DFT results

Q: What does PBE give for ordered Sn$_{0.5}$Ge$_{0.5}$Te [R-3m, #166] (remark: doubtful: the gap is so narrow that the bands may be crossed or inverted)?
A: The calculated band gap is 0.09 eV.

Q: What does PET-OMAD-S (machine-learned potential) give for In4Ga4Se6TeS [Amm2] (+1% uniaxial strain along [010])?
A: The E$_{strained}$ − E$_{unstrained}$ is 0.264 meV atom⁻¹ and the uniaxial stress σ (positive in tension) is 0.308 GPa.